Calculated properties

Formula & Case & Functional & Remark & Result \\
\hline
4H-SiC & C–Sc defect pair (C_i–Sc_Si), 4H polytype, charge 0, spin 1/2, on the quasi-cubic site of Si, about Cs symmetry, nucleus: C with 4 Si at 1.87 to 1.89 Å, 3.01 Å from the atom with the most spin, mean of 2 alike & HSE06 & - & isotropic ¹³C hyperfine coupling a 15.1 MHz; axial ¹³C hyperfine coupling b (A∥ = a + 2b) 1.99 MHz; net spin on the atom (in its Voronoi cell) 0.019 electrons; net s spin on the atom (in its PAW sphere) 0.002 electrons; net p spin on the atom (in its PAW sphere) 0.010 electrons \\
Co(CO) on Al/Co-terminated CoAl(110) with 13.2 preadsorbed Al atoms/nm² & supercell area of 0.91 nm² & optB88-vdW//rev-vdW-DF2 & the same calculation in rev-vdW-DF2 missed its lab check on clean surfaces & formation energy (against Co(s), CH4(g), H2O(g) and H2(g)) -0.37 eV; change in adsorption energy from the clean surface (positive if weaker) -2.21 eV \\